wurtzite AlN [P63mc], Cr on Al's site, charge +2, spin 1/2, about Cs symmetry, nucleus: N with 1 Cr at 1.81 Å and 3 Al at 1.97 to 1.98 Å, 1.81 Å from the atom with the most spin by r2SCAN on HSE06 geometries (remark: in a test radical the isotropic part was over 25% off the all-electron value) → a_iso(¹⁴N) -2.99 MHz, ¹⁴N anisotropic hyperfine constant b (A∥ = a + 2b) 2.68 MHz
Si2N2O [Cmc21], C replacing N next to C replacing N, charge 0, spin 1, about C1 symmetry, nucleus: N with 3 Si at 1.72 to 1.73 Å, 2.83 Å from the atom with the most spin by r2SCAN on HSE06 geometries (remark: in a test radical the isotropic part was over 25% off the all-electron value) → a_iso(¹⁴N) 4.28 MHz, ¹⁴N anisotropic hyperfine constant b (A∥ = a + 2b) 0.93 MHz
wurtzite GaN, Mn replacing Ga next to the N self-interstitial, charge 0, spin 5/2, about C1 symmetry, nucleus: N with 1 N at 1.30 Å, 1 Ga at 1.85 Å and 1 Mn at 1.89 Å, part of the defect, 1.89 Å from the atom with the most spin by r2SCAN on HSE06 geometries (remark: a state with opposed spins is lower; not HSE06's ground state; in a test radical the isotropic part was over 25% off the all-electron value) → a_iso(¹⁴N) 7.46 MHz, ¹⁴N anisotropic hyperfine constant b (A∥ = a + 2b) 7.05 MHz
h-BN, C replacing B next to Mg replacing B, at the measured lattice, charge +1, spin 1/2, about C1 symmetry, nucleus: N with 2 B at 1.40 to 1.41 Å and 1 Mg at 1.94 Å, 2.66 Å from the atom with the most spin by r2SCAN on HSE06 geometries (remark: in a test radical the isotropic part was over 25% off the all-electron value) → a_iso(¹⁴N) 44.4 MHz, ¹⁴N anisotropic hyperfine constant b (A∥ = a + 2b) 14.7 MHz